Calculated properties

formula & method & remark & nearest-neighbor La–Te distance in charge state -2 [angstrom] & Q$_B$(La) at q = -2 [e] \\
\hline
La on Mo's site in free-standing monolayer 2H-MoTe2 & DFT-HSE06 & such sites, shapes and spins missed their lab check & 3.04 & 1.46 \\